{"compound": "rutile TiO2", "space_group": "P4_2/mnm, #136", "system": "Cr replacing Ti, charge -1, spin 3/2, about D2h symmetry, nucleus: Ti with 6 O at 1.89 to 2.00 Å, 2.91 Å from the atom with the most spin, mean of 2 alike", "method": "r²SCAN on HSE06 geometries", "remark": "hardly checked against measurements for such a metal; in a test radical the isotropic part was over 25% off the all-electron value", "⁴⁷Ti Fermi contact term a_iso [MHz]": -1.36, "⁴⁷Ti anisotropic hyperfine coupling b (A∥ = a + 2b) [MHz]": -0.11}